Relaxed structures from a DFT study of interstitial C near the interface of SiO2 on Si(001) (model 2)

They can include metastable forms and reference structures, such as a clean host or a free molecule. Learned potentials proposed many of the starting structures, and made any amorphous part.

A periodic cell (CH6O84Si167, charge +2), relaxed in r2SCAN:
258
Lattice="12.1738 0 0 0 12.1738 0 0.0833 -0.0539 29.9199" pbc="T T T"
H 12.137 8.18 0.076
Si 9.078 6.945 0.211
Si 7.027 10.739 0.556
Si 4.098 5.236 0.672
O 7.86 7.929 0.667
Si 0.925 0.396 0.827
O 8.605 5.572 0.929
H 3.518 1.221 1.129
Si 10.051 2.997 1.077
O 3.842 6.784 1.07
Si 11.167 7.751 1.1
Si 4.904 1.747 1.228
Si 0.013 4.088 1.226
O 2.036 11.415 1.159
Si 10.902 11.632 1.269
Si 7.313 8.831 1.941
O 2.971 9.091 1.903
Si 6.139 0.043 2.225
Si 8.726 4.582 2.227
Si 1.121 2.326 2.304
Si 4.726 3.749 2.376
Si 3.526 7.64 2.422
Si 9.906 1.143 2.48
Si 12.044 6.059 2.472
Si 10.983 9.645 2.478
Si 2.502 10.556 2.467
Si 6.727 4.27 3.535
Si 5.577 7.994 3.511
Si 7.919 0.659 3.643
Si 9.019 9.181 3.634
Si 4.343 11.491 3.626
Si 2.943 2.999 3.683
Si 1.78 6.669 3.717
Si 10.259 5.452 3.825
Si 0.622 10.219 3.843
Si 11.629 1.808 3.876
Si 6.115 6.122 4.899
Si 3.661 1.159 4.981
Si 7.293 2.477 4.992
Si 4.925 9.705 5.023
Si 8.473 10.991 5.026
Si 2.378 4.831 5.056
Si 9.626 7.343 5.051
Si 0.026 12.103 5.137
Si 10.957 3.651 5.161
Si 1.207 8.424 5.181
Si 4.275 5.479 6.311
Si 1.873 0.568 6.422
Si 5.469 1.832 6.351
Si 9.092 3.037 6.427
Si 7.837 6.707 6.409
Si 11.482 7.887 6.445
Si 3.089 9.094 6.415
Si 6.683 10.365 6.416
Si 10.314 11.54 6.415
Si 0.599 4.27 6.488
Si 6.067 0.02 7.749
Si 4.86 3.658 7.717
Si 9.714 1.198 7.767
Si 1.23 2.402 7.777
Si 8.478 4.876 7.764
Si 12.127 6.086 7.824
Si 3.664 7.265 7.752
Si 7.264 8.536 7.777
Si 10.917 9.729 7.794
Si 2.46 10.924 7.78
Si 7.896 0.594 9.118
Si 11.558 1.792 9.12
Si 3.045 3.049 9.12
Si 6.664 4.25 9.122
Si 1.815 6.715 9.129
Si 5.45 7.92 9.136
Si 9.086 9.131 9.144
Si 0.6 10.345 9.121
Si 4.257 11.595 9.133
Si 10.291 5.469 9.152
Si 3.623 1.228 10.518
Si 7.258 2.397 10.473
Si 10.91 3.613 10.464
Si 2.425 4.877 10.472
Si 6.08 6.092 10.478
Si 9.704 7.315 10.502
Si 1.208 8.541 10.502
Si 4.842 9.767 10.478
Si 8.508 10.966 10.507
Si 12.173 12.153 10.514
Si 9.086 2.969 11.819
Si 0.557 4.28 11.786
Si 4.258 5.495 11.829
Si 11.524 7.96 11.849
Si 6.666 10.369 11.83
Si 1.8 0.618 11.909
Si 5.455 1.806 11.879
Si 7.887 6.713 11.861
Si 3.022 9.207 11.854
Si 10.352 11.537 11.884
Si 8.49 4.805 13.135
Si 12.12 6.102 13.136
Si 3.674 7.364 13.135
Si 9.686 1.165 13.236
Si 1.135 2.5 13.187
Si 4.878 3.668 13.2
Si 7.311 8.586 13.194
Si 10.967 9.742 13.314
Si 2.402 10.972 13.327
Si 5.981 12.118 13.254
Si 1.791 6.799 14.382
Si 2.999 3.111 14.482
Si 10.26 5.492 14.471
Si 5.495 7.97 14.515
Si 7.854 0.435 14.563
Si 11.482 1.899 14.579
Si 6.724 4.264 14.584
Si 9.114 9.115 14.638
Si 0.587 10.385 14.746
Si 4.217 11.52 14.749
Si 2.563 5.067 15.704
Si 7.261 2.298 15.824
Si 6.349 6.228 15.844
Si 3.521 1.323 15.886
Si 9.393 7.133 15.886
Si 12.132 0.173 16.015
Si 11 3.788 15.96
Si 1.163 8.418 15.975
Si 4.818 9.589 16.118
Si 8.43 10.856 16.094
O 7.862 6.681 16.46
Si 5.378 1.987 17.131
Si 0.683 4.686 17.056
Si 4.234 6.091 17.054
Si 11.48 7.427 17.129
Si 10.112 12.097 17.232
Si 3.197 8.26 17.33
Si 1.729 0.984 17.369
Si 8.91 1.976 17.507
C 9.92 3.489 17.475
Si 6.715 9.951 17.534
O 12.181 6.051 17.713
O 5.358 3.379 17.975
O 5.627 0.814 18.207
H 2.152 12.062 18.279
O 11.223 8.389 18.411
Si 1.493 3.094 18.54
O 9.8 4.304 18.574
Si 4.325 4.425 18.673
O 3.014 8.546 18.94
O 2.978 3.585 19.01
Si 5.971 11.622 18.974
O 8.428 2.23 19.297
Si 7.267 8.409 19.345
O 8.799 7.796 19.377
O 6.229 7.161 19.511
Si 10.522 11.555 19.455
Si 10.177 8.623 19.608
O 9.722 10.166 19.603
O 4.639 11.179 19.76
O 0.601 3.04 19.887
O 12.089 11.535 19.873
Si 9.23 3.612 19.985
O 7.156 12.073 20.025
O 4.982 4.896 20.071
O 9.74 0.344 20.518
Si 8.256 0.941 20.495
Si 2.939 8.267 20.542
H 7.102 9.268 20.544
Si 5.404 6.341 20.66
O 2.369 12.101 20.812
O 10.402 3.004 20.87
O 8.215 4.45 20.87
O 1.44 7.814 20.928
O 4.059 7.178 21.004
O 10.959 8.415 20.977
Si 3.687 11.165 21.067
Si 11.98 2.738 21.243
Si 0.79 12.007 21.179
O 3.235 9.643 21.323
O 0.16 1.235 21.684
H 7.936 1.639 21.727
Si 12.217 7.761 21.744
O 11.785 6.205 21.828
O 6.372 5.981 21.917
Si 7.372 4.752 22.281
O 0.662 10.91 22.321
O 4.577 11.662 22.302
O 0.135 3.709 22.463
O 6.607 3.381 22.694
Si 12.07 5.195 23.046
O 0.123 8.54 23.17
O 8.354 5.149 23.495
Si 12.232 10.115 23.58
O 1.223 5.742 23.749
Si 4.602 -0.003 23.835
O 4.981 1.563 23.755
O 10.72 10.661 23.793
Si 6.154 2.612 24.072
O 10.874 5.284 24.105
O 3.133 11.906 24.457
Si 9.463 4.75 24.631
O 7.394 1.804 24.74
O 9.597 3.14 24.744
O 5.714 11.408 24.705
O 8.21 10.64 24.772
O 0.983 10.411 24.879
O 3.307 5.166 25.016
O 5.666 6.341 24.958
O 6.334 8.876 24.98
Si 9.743 11.051 25.031
O 5.591 3.738 25.067
O 9.718 0.5 25.214
Si 1.729 5.368 25.228
Si 8.87 1.867 25.429
Si 6.745 10.383 25.389
Si 4.815 5.075 25.503
Si 2.389 10.935 25.513
O 1.038 3.945 25.627
Si 6.064 7.592 25.906
O 3.336 9.68 25.891
O 9.16 5.437 26.059
O 1.352 6.591 26.221
O 10.307 10.135 26.233
O 2.94 2.407 26.629
O 0.469 1.526 26.818
Si 1.403 2.875 26.798
O 7.386 7.24 26.765
O 4.855 7.871 26.939
O 2.138 11.701 26.907
O 8.74 2.173 27.007
O 6.713 10.517 27.018
O 4.785 5.135 27.115
H 3.648 2.646 27.238
Si 8.286 6.012 27.297
Si 3.743 8.973 27.302
O 12.031 8.473 27.495
Si 1.113 7.412 27.605
Si 11.131 9.839 27.583
Si 0.896 0.2 27.684
O 7.338 4.794 27.811
O 11.99 11.187 27.861
O 2.435 8.29 27.957
O 5.451 2.903 28.1
O 1.123 3.667 28.163
Si 5.799 4.492 28.181
O 5.506 0.275 28.274
O 4.438 10.029 28.328
Si 5.845 10.85 28.378
O 9.29 0.121 28.496
Si 8.873 1.687 28.532
O 9.186 6.58 28.524
O 0.921 6.262 28.747
O 10.007 9.752 28.775
Si 5.869 1.651 29.055
O 1.262 0.723 29.177
O 7.464 1.784 29.312
Si 1.308 4.769 29.308
O 9.876 2.627 29.386
O 5.492 5.121 29.628
Si 9.395 11.066 29.587
O 2.883 4.697 29.75

A periodic cell (CH6O84Si167, charge +1, net moment 1 μB), relaxed in r2SCAN:
258
Lattice="12.1738 0 0 0 12.1738 0 0.0833 -0.0539 29.9199" pbc="T T T"
H 12.125 8.194 0.06
Si 9.061 6.951 0.196
Si 7.021 10.751 0.541
Si 4.096 5.252 0.666
O 7.847 7.935 0.662
Si 0.928 0.414 0.819
O 8.602 5.577 0.92
H 3.522 1.237 1.125
Si 10.051 3.014 1.097
O 3.854 6.803 1.058
Si 11.157 7.762 1.083
O 2.038 11.429 1.146
Si 4.908 1.765 1.219
Si 0.013 4.099 1.228
Si 10.903 11.649 1.26
Si 7.311 8.846 1.935
O 2.98 9.107 1.888
Si 6.141 0.058 2.212
Si 8.726 4.601 2.23
Si 1.126 2.339 2.301
Si 4.73 3.765 2.369
Si 3.532 7.656 2.412
Si 9.912 1.154 2.484
Si 12.046 6.078 2.46
Si 10.986 9.659 2.462
Si 2.507 10.571 2.455
Si 6.73 4.286 3.532
Si 5.58 8.008 3.504
Si 7.92 0.67 3.635
Si 9.024 9.198 3.619
Si 4.347 11.505 3.615
Si 2.95 3.013 3.678
Si 1.786 6.685 3.702
Si 10.264 5.473 3.818
Si 0.627 10.229 3.827
Si 11.637 1.819 3.875
Si 6.123 6.138 4.896
Si 3.67 1.172 4.973
Si 7.302 2.491 4.984
Si 2.384 4.848 5.046
Si 9.632 7.363 5.043
Si 4.929 9.721 5.015
Si 8.481 11.004 5.016
Si 0.039 12.113 5.127
Si 10.963 3.667 5.152
Si 1.214 8.438 5.169
Si 5.481 1.845 6.342
Si 4.282 5.492 6.303
Si 1.884 0.574 6.413
Si 9.104 3.049 6.421
Si 7.851 6.718 6.404
Si 11.492 7.902 6.433
Si 3.093 9.105 6.406
Si 6.693 10.369 6.402
Si 10.325 11.553 6.402
Si 0.608 4.282 6.478
Si 6.086 0.027 7.729
Si 4.874 3.672 7.709
Si 3.675 7.281 7.745
Si 9.734 1.211 7.757
Si 1.242 2.411 7.763
Si 8.493 4.887 7.762
Si 12.133 6.098 7.811
Si 7.276 8.546 7.77
Si 10.927 9.745 7.782
Si 2.465 10.933 7.774
Si 7.914 0.595 9.097
Si 11.58 1.799 9.116
Si 3.058 3.055 9.106
Si 6.679 4.263 9.119
Si 1.821 6.729 9.111
Si 5.463 7.926 9.131
Si 9.104 9.137 9.132
Si 0.6 10.359 9.122
Si 4.276 11.598 9.107
Si 10.312 5.471 9.152
Si 7.277 2.396 10.447
Si 2.433 4.891 10.446
Si 12.177 -0.007 10.527
Si 3.646 1.224 10.489
Si 10.941 3.615 10.469
Si 6.1 6.108 10.482
Si 9.72 7.324 10.487
Si 1.203 8.547 10.493
Si 4.868 9.784 10.462
Si 8.531 10.975 10.492
Si 5.473 1.803 11.846
Si 9.107 2.945 11.794
Si 0.603 4.278 11.791
Si 4.257 5.507 11.809
Si 3.027 9.232 11.814
Si 6.69 10.389 11.816
Si 1.839 0.609 11.892
Si 7.922 6.716 11.862
Si 11.53 7.949 11.855
Si 10.351 11.546 11.904
Si 8.524 4.785 13.089
Si 12.114 6.084 13.144
Si 3.681 7.401 13.093
Si 1.216 2.486 13.174
Si 4.89 3.668 13.15
Si 7.355 8.619 13.178
Si 6.025 12.14 13.243
Si 9.672 1.175 13.266
Si 10.967 9.737 13.318
Si 2.417 10.959 13.325
Si 1.786 6.859 14.353
Si 11.568 1.849 14.509
Si 3.079 3.063 14.507
Si 6.73 4.26 14.498
Si 10.309 5.334 14.479
Si 5.512 8.005 14.461
Si 7.8 0.545 14.646
Si 9.116 9.191 14.676
Si 4.261 11.495 14.71
Si 0.586 10.392 14.754
Si 2.781 5.157 15.537
Si 6.39 6.234 15.714
Si 9.361 7.074 15.706
Si 3.624 1.246 15.921
Si 7.25 2.469 15.918
Si 12.106 0.151 16.02
Si 10.925 3.571 15.995
Si 1.292 8.482 16.019
Si 4.93 9.61 16.105
Si 8.465 10.978 16.16
O 7.877 6.675 16.348
Si 4.373 6.167 16.929
O 10.486 7.099 16.895
Si 9.209 2.525 17.218
C 0.108 3.808 17.19
Si 1.223 5.201 17.245
Si 10.062 0.238 17.257
Si 1.79 0.848 17.322
Si 5.397 1.964 17.262
Si 3.315 8.308 17.306
Si 12.026 7.238 17.401
Si 6.783 9.944 17.579
O 4.746 3.157 18.189
O 6.02 0.874 18.295
H 2.184 11.945 18.261
Si 1.136 2.874 18.361
O 2.313 4.253 18.497
Si 4.031 4.558 18.535
O 8.979 3.257 18.683
O 10.463 9.932 18.84
O 11.716 7.616 18.946
O 3.023 8.517 18.917
Si 5.99 11.602 19.029
Si 10.607 11.484 19.318
O 8.985 7.863 19.415
Si 7.394 8.313 19.369
O 6.361 7.024 19.487
Si 10.483 8.491 19.568
O 4.482 11.401 19.597
O 0.664 2.807 19.891
O 12.121 11.766 19.859
O 4.573 5.033 19.979
Si 8.918 3.052 20.288
O 6.987 11.602 20.303
Si 2.984 8.365 20.544
O 8.038 1.752 20.631
Si 5.358 6.331 20.597
H 7.157 9.095 20.601
O 9.608 11.781 20.562
O 10.404 2.78 20.839
O 2.342 0.077 20.864
O 8.26 4.332 21.026
O 4.179 7.364 21.009
O 1.516 7.91 21.036
Si 3.668 11.318 20.993
Si 8.181 0.202 21.058
O 11.021 8.721 21.07
Si 11.95 2.696 21.242
O 3.253 9.786 21.232
Si 0.77 12.099 21.229
O 6.244 5.807 21.844
O 11.738 6.384 21.805
Si 0.073 7.918 21.79
O 0.167 1.273 21.889
O 4.599 11.765 22.224
O 0.103 3.852 22.289
Si 7.309 4.666 22.308
O 0.652 10.916 22.292
H 8.068 0.026 22.505
O 6.565 3.298 22.758
Si 11.986 5.287 22.954
O 0.15 8.603 23.262
O 8.177 5.181 23.579
Si 12.217 10.191 23.593
O 1.119 5.776 23.741
Si 4.589 -0.006 23.789
O 4.908 1.566 23.844
O 10.703 10.732 23.789
O 10.752 5.293 23.974
Si 6.094 2.598 24.145
O 3.124 11.858 24.396
Si 9.379 4.767 24.599
O 5.706 11.381 24.631
O 9.514 3.152 24.698
O 8.202 10.623 24.783
O 7.311 1.802 24.871
O 5.569 6.36 24.95
O 0.936 10.512 24.908
O 3.222 5.174 25.003
O 6.308 8.871 24.957
Si 9.723 11.08 25.032
O 5.519 3.756 25.099
O 9.666 0.523 25.233
Si 1.643 5.385 25.204
Si 8.829 1.894 25.448
Si 6.722 10.378 25.36
Si 4.729 5.091 25.502
Si 2.375 10.965 25.509
O 0.944 3.969 25.618
Si 6.026 7.594 25.887
O 3.286 9.688 25.9
O 9.174 5.437 26.059
O 1.299 6.608 26.213
O 10.31 10.168 26.228
O 2.902 2.471 26.542
O 7.362 7.23 26.718
O 0.44 1.546 26.822
Si 1.362 2.902 26.773
O 4.847 7.904 26.948
O 2.162 11.767 26.893
O 8.794 2.238 27.023
O 6.664 10.529 26.99
O 4.714 5.162 27.118
H 3.603 2.616 27.188
Si 8.262 6.011 27.27
Si 3.718 8.988 27.306
O 12.014 8.489 27.497
Si 1.089 7.42 27.602
Si 11.13 9.864 27.576
Si 0.901 0.226 27.677
O 7.292 4.801 27.764
O 12.015 11.195 27.857
O 2.418 8.286 27.96
O 5.413 2.914 28.08
O 1.133 3.679 28.156
Si 5.755 4.506 28.152
O 5.493 0.292 28.267
O 4.405 10.054 28.329
Si 5.821 10.865 28.363
O 9.282 0.152 28.494
Si 8.877 1.722 28.536
O 9.142 6.585 28.509
O 0.9 6.268 28.743
O 10.003 9.783 28.765
Si 5.856 1.673 29.039
O 1.267 0.746 29.171
O 7.451 1.82 29.285
Si 1.299 4.779 29.305
O 9.872 2.648 29.409
O 5.48 5.126 29.611
Si 9.389 11.093 29.582
O 2.87 4.719 29.758

A periodic cell (CH6O84Si167), relaxed in r2SCAN:
258
Lattice="12.1738 0 0 0 12.1738 0 0.0833 -0.0539 29.9199" pbc="T T T"
H 12.145 8.174 0.04
Si 9.08 6.941 0.182
Si 7.023 10.733 0.52
O 7.863 7.918 0.65
Si 4.131 5.236 0.673
Si 0.948 0.392 0.802
O 8.628 5.561 0.898
O 3.894 6.792 1.047
H 3.53 1.218 1.134
Si 10.068 2.992 1.056
Si 11.179 7.744 1.067
O 2.059 11.409 1.13
Si 4.916 1.746 1.218
Si 0.034 4.076 1.2
Si 10.919 11.629 1.236
Si 7.327 8.832 1.922
O 3.004 9.091 1.87
Si 6.158 0.04 2.198
Si 8.75 4.58 2.204
Si 1.147 2.32 2.281
Si 4.749 3.744 2.371
Si 12.069 6.055 2.437
Si 3.559 7.642 2.401
Si 11.01 9.642 2.443
Si 2.529 10.553 2.441
Si 9.935 1.139 2.457
Si 6.758 4.266 3.515
Si 5.604 7.995 3.493
Si 7.946 0.651 3.612
Si 9.049 9.18 3.597
Si 4.368 11.486 3.602
Si 2.966 2.993 3.671
Si 1.809 6.667 3.681
Si 10.289 5.451 3.796
Si 0.649 10.213 3.809
Si 11.659 1.802 3.854
Si 6.151 6.122 4.877
Si 3.694 1.153 4.96
Si 7.329 2.469 4.965
Si 2.409 4.835 5.032
Si 9.658 7.344 5.021
Si 4.957 9.708 5.003
Si 8.515 10.986 4.993
Si 10.991 3.651 5.133
Si 1.239 8.423 5.148
Si 0.068 12.099 5.11
Si 5.508 1.824 6.324
Si 4.311 5.481 6.285
Si 1.913 0.555 6.403
Si 9.132 3.029 6.397
Si 7.878 6.703 6.383
Si 11.519 7.884 6.413
Si 3.117 9.093 6.385
Si 6.731 10.353 6.381
Si 10.355 11.534 6.383
Si 0.636 4.266 6.463
Si 6.125 0.006 7.709
Si 9.763 1.194 7.734
Si 1.276 2.397 7.748
Si 4.905 3.659 7.684
Si 8.521 4.869 7.734
Si 3.704 7.276 7.724
Si 12.166 6.085 7.794
Si 7.308 8.531 7.751
Si 10.96 9.727 7.765
Si 2.504 10.917 7.767
Si 7.944 0.592 9.081
Si 11.609 1.775 9.09
Si 3.098 3.038 9.086
Si 6.707 4.253 9.093
Si 10.339 5.455 9.12
Si 1.859 6.714 9.095
Si 5.488 7.928 9.112
Si 9.135 9.125 9.113
Si 0.637 10.334 9.109
Si 4.332 11.563 9.097
Si 7.307 2.398 10.432
Si 10.971 3.597 10.429
Si 2.481 4.877 10.429
Si 6.114 6.102 10.441
Si 3.722 1.205 10.451
Si 9.751 7.305 10.459
Si 1.252 8.527 10.488
Si 4.91 9.762 10.489
Si 8.551 10.967 10.469
Si 0.04 12.146 10.501
Si 0.636 4.243 11.742
Si 1.921 0.562 11.817
Si 9.139 2.968 11.769
Si 4.306 5.486 11.803
Si 7.921 6.742 11.806
Si 11.567 7.915 11.826
Si 3.074 9.175 11.848
Si 6.736 10.407 11.844
Si 5.516 1.812 11.852
Si 10.372 11.526 11.868
Si 8.507 4.832 13.026
Si 1.345 2.446 13.065
Si 12.182 6.046 13.109
Si 3.723 7.331 13.137
Si 9.692 1.176 13.212
Si 4.946 3.674 13.176
Si 7.406 8.616 13.18
Si 6.064 0 13.275
Si 10.99 9.705 13.271
Si 2.457 10.948 13.302
Si 11.701 1.755 14.325
Si 10.273 5.442 14.396
Si 1.842 6.709 14.397
Si 3.117 3.07 14.503
Si 6.798 4.289 14.52
Si 5.575 8.01 14.467
Si 7.855 0.594 14.677
Si 9.184 9.142 14.693
Si 0.608 10.323 14.677
Si 4.262 11.54 14.722
Si 10.914 3.531 15.533
Si 2.692 5.023 15.74
Si 6.49 6.272 15.741
Si 12.075 0.07 15.9
Si 9.532 7.09 15.886
Si 1.226 8.378 15.923
Si 3.585 1.287 15.955
Si 7.383 2.54 15.992
Si 4.893 9.63 16.066
Si 8.47 10.95 16.134
O 7.982 6.674 16.423
Si 4.439 6.175 16.918
Si 10.062 0.169 17.222
Si 1.592 0.977 17.219
Si 11.656 7.312 17.166
Si 3.281 8.281 17.223
Si 5.384 2.095 17.264
C 10.847 3.176 17.257
Si 6.723 10.035 17.539
Si 9.225 2.434 17.576
Si 1.394 4.8 17.726
O 0.31 6.04 17.802
Si 0.27 2.83 18.079
O 4.696 3.271 18.174
H 1.931 0.019 18.3
O 5.983 1 18.305
O 11.323 8.265 18.436
Si 4.165 4.726 18.671
O 3.026 8.53 18.833
O 2.541 4.813 18.929
Si 5.992 11.718 19.002
O 8.612 2.809 19.057
O 8.829 7.816 19.302
Si 7.307 8.46 19.334
O 9.772 10.175 19.34
Si 10.475 11.633 19.394
O 6.232 7.248 19.539
Si 10.209 8.645 19.523
O 4.497 11.463 19.591
O 0.133 2.656 19.704
O 12.027 11.604 19.898
O 4.919 5.035 20.07
O 7.051 11.766 20.223
Si 2.914 8.37 20.445
O 9.626 0.239 20.536
H 7.219 9.283 20.561
Si 8.678 3.009 20.66
Si 5.366 6.464 20.681
O 2.281 0.071 20.817
O 1.41 7.96 20.865
Si 3.621 11.329 20.942
O 4.029 7.325 21
O 10.922 8.558 20.955
O 8.027 4.417 21.115
O 3.212 9.788 21.139
Si 8.139 0.257 21.202
Si 11.769 2.672 21.22
O 10.187 2.96 21.221
Si 0.712 12.078 21.204
O 7.826 1.834 21.39
O 11.778 6.31 21.74
Si 12.189 7.864 21.68
O 0.063 1.245 21.828
O 6.263 6.132 21.994
O 0.219 3.805 22.178
O 4.537 11.749 22.199
O 0.666 10.934 22.321
Si 7.181 4.859 22.43
H 8.116 11.733 22.485
O 6.288 3.596 22.904
Si 12.031 5.208 22.878
O 0.093 8.571 23.147
Si 12.208 10.141 23.559
O 8.169 5.233 23.665
O 1.131 5.716 23.714
Si 4.564 -0.019 23.759
O 4.88 1.556 23.813
O 10.696 10.693 23.783
O 10.779 5.204 23.889
Si 5.993 2.65 24.179
O 3.111 11.831 24.394
Si 9.415 4.755 24.593
O 5.704 11.362 24.575
O 9.517 3.141 24.712
O 7.28 1.858 24.787
O 8.191 10.551 24.777
O 6.27 8.831 24.925
O 0.943 10.397 24.884
O 5.574 6.277 24.995
Si 9.7 11.052 25.012
O 3.188 5.184 25.092
O 9.596 0.497 25.183
Si 1.598 5.36 25.201
O 5.39 3.649 25.292
Si 6.693 10.341 25.321
Si 8.781 1.885 25.408
Si 2.366 10.907 25.481
O 0.919 3.935 25.621
Si 4.688 5.059 25.594
Si 6.039 7.556 25.873
O 3.315 9.656 25.877
O 9.263 5.428 26.069
O 1.208 6.592 26.182
O 10.304 10.173 26.226
O 2.882 2.377 26.521
O 7.409 7.221 26.664
O 0.426 1.516 26.824
Si 1.36 2.864 26.761
O 2.128 11.704 26.864
O 8.722 2.186 26.995
O 4.88 7.885 26.953
O 6.625 10.508 26.951
H 3.615 2.621 27.095
O 4.693 5.181 27.208
Si 8.302 6.005 27.241
Si 3.73 8.958 27.287
O 12.004 8.477 27.501
Si 1.072 7.399 27.581
Si 11.117 9.849 27.572
Si 0.897 0.192 27.667
O 7.306 4.81 27.731
O 2.42 8.247 27.912
O 12 11.176 27.874
O 5.444 2.91 28.093
O 1.191 3.652 28.147
Si 5.784 4.501 28.176
O 5.491 0.277 28.255
O 4.393 10.032 28.32
Si 5.81 10.846 28.34
O 9.287 0.127 28.475
Si 8.865 1.692 28.511
O 9.158 6.585 28.494
O 0.92 6.242 28.724
O 9.988 9.757 28.757
Si 5.86 1.653 29.038
O 1.293 0.716 29.152
O 7.457 1.778 29.296
Si 1.337 4.759 29.292
O 9.87 2.63 29.366
Si 9.388 11.075 29.571
O 5.542 5.096 29.652
O 2.906 4.715 29.755
